We ran DFT-HSE06 on Ga3Al2As4Sb [Imm2] and found that its CBM effective mass is 0.10 m0.
We ran optB88-vdW on NaLiSrSiO4 [I-4] and found that its CBM effective mass is 0.45 m0.
We ran DFT-r2SCAN on K2Cd2OSe2 [C2/m] and found that its CBM effective mass is 0.23 m0.
When CsRb2AgF4 [Imm2] is calculated with vdW-DF3-opt2, the CBM effective mass is 0.63 m0.
We ran DFT-PBEsol on NaBiZr2O6 [Imm2] and found that its CBM effective mass is 0.72 m0.
When CdSnTeO6 [P312] is calculated with LAK, the CBM effective mass is 0.27 m0.
When Ca2BiTaO6 [R-3] is calculated with DFT-r2SCAN, the CBM effective mass is 0.84 m0.
When In3Ga2AlP6 [P-4m2] is calculated with DFT-r2SCAN, the CBM effective mass is 0.14 m0.
When CsRbMgSe2 [I-4m2] is calculated with optB88-vdW, the CBM effective mass is 0.23 m0.
When CsRb2InI6 [R3] is calculated with r²SCAN+D3(BJ), the CBM effective mass is 0.86 m0.
When Ba3NF3 [Pm-3m] is calculated with DFT-r2SCAN, the CBM effective mass is 0.51 m0.
We ran DFT-PBEsol on Ba2SrZnS4 [P2/m] and found that its CBM effective mass is 0.22 m0.
When Ca3Al2Te6 [R3] is calculated with DFT-r2SCAN, the CBM effective mass is 0.85 m0.
When MgInAlSe2S2 [C2] is calculated with optB88-vdW, the CBM effective mass is 0.24 m0.
We ran DFT-PBEsol on Zr2TiS5Se [Cm] (remark: doubtful) and found that its CBM effective mass is 0.62 m0.
When Li8Po3Te [Pm-3m] is calculated with r²SCAN+rVV10, the CBM effective mass is 0.33 m0.